rhombohedral PbLi8O6 in R-3, #148, Li_i, in the growth that favours it most by r2SCAN with HSE06 band edges (remark: further charges may be stable) → formation energy in the +1 charge state with the Fermi level at the valence band maximum -1.25 eV, formation energy in the -1 charge state with the Fermi level at the valence band maximum 6.29 eV
orthorhombic SnAg2TeSe2 in Cmc21, #36, Te_Se, in the growth that favours it most by r2SCAN+rVV10 with HSE06 band edges → formation energy in the 0 charge state with the Fermi level at the valence band maximum -0.01 eV, formation energy in the -2 charge state with the Fermi level at the valence band maximum 2.33 eV
Ba2Ca(BO3)2 in C2/m, Ba vacancy, in the growth that favours it most by r2SCAN with HSE06 band edges (remark: further charges may be stable) → formation energy in the -1 charge state with the Fermi level at the valence band maximum 3.82 eV, formation energy in the -2 charge state with the Fermi level at the valence band maximum 5.50 eV
trigonal La2O2Se in P-3m1, #164, V_Se, in the growth that favours it most by r2SCAN with HSE06 band edges → formation energy in the +2 charge state with the Fermi level at the valence band maximum -4.25 eV, formation energy in the +1 charge state with the Fermi level at the valence band maximum -2.48 eV, formation energy in the 0 charge state with the Fermi level at the valence band maximum 0.35 eV